First-principles data

loss of a C atom from CNH* to the Al-terminated Al3Ta(110) surface, leaving NH* + C*
functional: RPBE//rev-vdW-DF2
remark: not checked against measurements
ΔE_r (each adsorbed species calculated separately): -0.47 eV

RuO3(OH)* + H* -> RuO3* + H2O* on Ru (10-11)
functional: rev-vdW-DF2
remark: this method puts whole depositions too far uphill; a bond is so stretched that an adsorbate may be little more than its pieces
ΔE_r (each adsorbed species calculated separately): 0.67 eV